{"formula": "the gas-phase reaction TaF4(SH) → TaF4 + SH", "xc": "PBE0-D3(BJ)", "remark": "not checked against measurements", "bond dissociation enthalpy at 298 K [kJ/mol]": 326.4, "entropy change of the reaction at 298 K and 1 bar [J/(mol K)]": 153}
{"formula": "gas-phase reaction InMe2(NH2) → InMe2 + NH2", "xc": "ωB97M(2)//PBE0-D3(BJ)", "remark": "not checked against measurements", "bond dissociation enthalpy at 298 K [kJ/mol]": 327.9}
{"formula": "gas-phase reaction ZnClBr → ZnCl + Br", "xc": "r2SCAN-D4//PBE0-D3(BJ)", "bond dissociation enthalpy at 298 K [kJ/mol]": 374.2}
{"formula": "gas-phase reaction B(CF3)Cl2 → B(CF3)Cl + Cl", "xc": "ωB97M-V//PBE0-D3(BJ)", "remark": "not checked against measurements", "bond dissociation enthalpy at 298 K [kJ/mol]": 518.6, "ΔG (298 K, 1 bar) [kJ/mol]": 476, "ΔG (500 K, 1 bar) [kJ/mol]": 447, "ΔG (700 K, 1 bar) [kJ/mol]": 418}